Calculations on diffusion of the O vacancy along the (-111) twin boundary in monoclinic ZrO2 (charge +2) with DD-PBE0 (remark: not checked against measurements; no finite-size charge correction; the two grains differ in potential) yield an E$_{m}$ along [101] of 0.84 eV, a migration energy barrier for the in-plane direction perpendicular to [101] of 1.05 eV and a lowest-direction migration energy relative to bulk of 0.10 eV.
Calculations on the bond scission of adsorbed CHCHCHCHCHCH that gives CHCHCHCHCHC* and H* on nickel (111) with rev-vdW-DF2 yield a d$_{TS}$(C-H), breaking bond of 1.74 Å, a magnitude of the TS imaginary frequency with the slab atoms held fixed of 743 cm^-1, a q$_{ads}$(TS), net Bader charge of -0.88 e and a ΔZPE‡ (forward) of -0.13 eV.
Calculations on B migration by the interstitial mechanism in TaN (P-6m2) (at rest B takes a site of N and pushes that atom out) with r2SCAN+rVV10 on rescaled r2SCAN geometries (remark: not checked against measurements; the path seems to pass a lower site, so the real barrier is higher; reaching this path from the most stable site may cost more) yield a migration energy E$_{m}$ within the (001) plane excluding ZPE of 0.60 eV and a ZPE-corrected (001) in-plane migration barrier (ZPE from r2SCAN) of 0.57 eV.
With r2SCAN, we obtain for the MnP-type NiSi(010) / 7 atomic planes of N-terminated rock-salt TaN(111) / MnP-type NiSi(010) junction (listed from the bottom up, matched at 3:10:3 surface cells, strained by up to 2.3%, each crystal's close-packed rows turned from the last one's by 7° then 7°) (remark: this method missed its lab check; an idealized interface; a layer is distorted or partly rebuilt) a work of adhesion between the TaN and the upper NiSi of 1.48 J m-2.